glassy InGaZnO4, Zn atom (bonded to 4 O at 1.93 to 2.05 Å), defect-free, quenched sample 7 by DFT-r2SCAN (remark: such values missed their lab check; a learned potential made the glass) -> ⁶⁷Zn quadrupolar coupling constant C_Q 28.4 MHz, η_Q 0.24
amorphous phase of In-Ga-Zn-O with 1:3:6 cation stoichiometry, Zn atom (bonded to 5 O at 1.90 to 2.48 Å), defect-free, quenched sample 1 by HSE06 on r²SCAN geometries (remark: such values missed their lab check; a learned potential made the glass; the sign means little, as η is near 1) -> ⁶⁷Zn quadrupolar coupling constant C_Q -14.6 MHz
amorphous Ga-Zn mixed oxide with a molar Ga-to-Zn ratio of 1:2, Zn atom (bonded to 4 O; 3.76 Å from the defect) at an O vacancy (charge 0; the missing O was bonded to 4 Zn; nearest metals Zn at 1.5 Å, Zn at 1.5 Å, Zn at 1.8 Å, Ga at 2.9 Å and Zn at 3.0 Å) by DFT-r2SCAN (remark: such values missed their lab check; a learned potential made the glass) -> ⁶⁷Zn quadrupolar coupling constant C_Q -9.0 MHz, η_Q 0.54
amorphous phase of In-Ga-Zn-O with 1:1:4 cation stoichiometry, Zn atom (bonded to 5 O; 3.15 Å from the defect) at an O vacancy holding one H (charge -1; as H on metal; the missing O was bonded to 1 In, 1 Ga and 1 Zn; nearest metals Ga at 2.0 Å, In at 2.1 Å, Zn at 2.4 Å, In at 3.2 Å and Zn at 3.5 Å) by HSE06 on r²SCAN geometries (remark: such values missed their lab check; a learned potential made the glass; it may ionize in a larger cell; metals trap two of the electrons, and in HSE06 such forms are almost never as stable as charge +1) -> ⁶⁷Zn quadrupolar coupling constant C_Q -9.1 MHz
amorphous Ga-Zn oxide (Ga:Zn = 1:5), Zn atom (bonded to 4 O; 3.76 Å from the defect) at an O vacancy (charge +2; the missing O was bonded to 4 Zn; nearest metals Zn at 1.9 Å, Zn at 2.4 Å, Zn at 2.7 Å, Zn at 2.8 Å and Ga at 3.1 Å) by LAK on r²SCAN geometries (remark: such values missed their lab check; a learned potential made the glass; includes a lasting rearrangement of the glass) -> ⁶⁷Zn quadrupolar coupling constant C_Q 20.6 MHz
amorphous phase of In-Ga-Zn-O with 2:1:3 cation stoichiometry, Zn atom (bonded to 4 O at 1.91 to 2.02 Å), defect-free, quenched sample 2 by LAK on r²SCAN geometries (remark: such values missed their lab check; a learned potential made the glass; the sign means little, as η is near 1) -> ⁶⁷Zn quadrupolar coupling constant C_Q -12.9 MHz
amorphous In-Ga-Zn oxide (In:Ga:Zn = 5:1:6), Zn atom (neighbours O at 1.91, 1.93, 1.97 and 2.33 Å; nearest metal Zn at 2.84 Å; 2.9 Å from the defect) at interstitial H (charge +1; as a hydroxyl; nearest metals Zn at 2.6 Å, In at 2.7 Å, In at 2.7 Å, In at 2.9 Å and Zn at 2.9 Å) by DFT-r2SCAN (remark: such values missed their lab check; a learned potential made the glass) -> ⁶⁷Zn quadrupolar coupling constant C_Q 31.0 MHz, η_Q 0.72
amorphous In-Zn mixed oxide with a molar In-to-Zn ratio of 1:3, Zn atom (bonded to 4 O; 3.44 Å from the defect) at interstitial H (charge +1; as a hydroxyl; nearest metals Zn at 2.5 Å, Zn at 2.5 Å, Zn at 2.5 Å, Zn at 2.6 Å and Zn at 2.7 Å) by DFT-r2SCAN (remark: such values missed their lab check; a learned potential made the glass) -> ⁶⁷Zn quadrupolar coupling constant C_Q 24.0 MHz, η_Q 0.40
amorphous In-Zn oxide (In:Zn = 1:1), Zn atom (bonded to 4 O at 1.98 to 2.00 Å), defect-free, quenched sample 2 by DFT-r2SCAN (remark: such values missed their lab check; a learned potential made the glass) -> ⁶⁷Zn quadrupolar coupling constant C_Q -8.5 MHz, η_Q 0.59
amorphous phase of In-Ga-Zn-O with 3:1:2 cation stoichiometry, Zn atom (bonded to 4 O at 1.86 to 2.05 Å), defect-free, quenched sample 5 by LAK on r²SCAN geometries (remark: such values missed their lab check; a learned potential made the glass) -> ⁶⁷Zn quadrupolar coupling constant C_Q -26.3 MHz
amorphous In-Ga-Zn oxide (In:Ga:Zn = 1:1:2), Zn atom (with a share of the trapped electrons; neighbours O at 1.95, 2.05 and 2.16 Å; nearest metal Ga at 2.39 Å; 3.61 Å from the defect) at an O vacancy holding one H (charge -1; as H on metal; the missing O was bonded to 1 Ga and 2 Zn; nearest metals Zn at 1.6 Å, Zn at 1.9 Å, Ga at 2.0 Å, Zn at 2.9 Å and Ga at 3.3 Å) by DFT-r2SCAN (remark: such values missed their lab check; a learned potential made the glass; it may ionize in a larger cell; metals trap two of the electrons, and in HSE06 such forms are almost never as stable as charge +1) -> ⁶⁷Zn quadrupolar coupling constant C_Q 24.6 MHz, η_Q 0.80
amorphous In-Ga-Zn oxide (In:Ga:Zn = 5:1:3), Zn atom (bonded to 5 O; 3.92 Å from the defect) at an O vacancy (charge 0; the missing O was bonded to 1 Ga and 2 Zn; nearest metals Ga at 1.6 Å, Zn at 1.7 Å, Zn at 1.8 Å, In at 3.0 Å and Ga at 3.4 Å) by HSE06 on r²SCAN geometries (remark: such values missed their lab check; a learned potential made the glass) -> ⁶⁷Zn quadrupolar coupling constant C_Q 18.7 MHz
amorphous phase of In-Ga-Zn-O with 1:2:1 cation stoichiometry, Zn atom (bonded to 4 O; 2.75 Å from the defect) at an O vacancy (charge 0; the missing O was bonded to 3 Ga; nearest metals Ga at 1.6 Å, Ga at 1.8 Å, Ga at 2.4 Å, Zn at 2.7 Å and Ga at 3.5 Å) by HSE06 on r²SCAN geometries (remark: such values missed their lab check; a learned potential made the glass) -> ⁶⁷Zn quadrupolar coupling constant C_Q 33.0 MHz
amorphous phase of In-Ga-Zn-O with 2:1:1 cation stoichiometry, Zn atom (bonded to 4 O; 2.25 Å from the defect) at interstitial H (charge +1; as a hydroxyl; nearest metals Zn at 2.3 Å, Zn at 2.3 Å, In at 2.6 Å, Ga at 2.8 Å and In at 3.0 Å) by DFT-r2SCAN (remark: such values missed their lab check; a learned potential made the glass) -> ⁶⁷Zn quadrupolar coupling constant C_Q -8.7 MHz, η_Q 0.42
amorphous In-Zn mixed oxide with a molar In-to-Zn ratio of 1:2, Zn atom (neighbours O at 1.94, 1.95 and 1.96 Å; H at 1.78 Å; nearest metal Zn at 3.12 Å; 1.78 Å from the defect) at an O vacancy holding two H (charge 0; as two H on metals; the missing O was bonded to 4 In; nearest metals In at 2.3 Å, In at 2.6 Å, In at 2.6 Å, In at 2.8 Å and Zn at 3.0 Å) by DFT-r2SCAN (remark: such values missed their lab check; a learned potential made the glass) -> ⁶⁷Zn quadrupolar coupling constant C_Q 23.2 MHz, η_Q 0.47
amorphous phase of In-Ga-Zn-O with 1:3:2 cation stoichiometry, Zn atom (bonded to 4 O; 3.40 Å from the defect) at an O vacancy (charge +2; the missing O was bonded to 3 Ga; nearest metals Ga at 1.9 Å, Ga at 1.9 Å, Ga at 2.4 Å, Zn at 2.7 Å and Zn at 3.1 Å) by DFT-r2SCAN (remark: such values missed their lab check; a learned potential made the glass) -> ⁶⁷Zn quadrupolar coupling constant C_Q -16.0 MHz, η_Q 0.51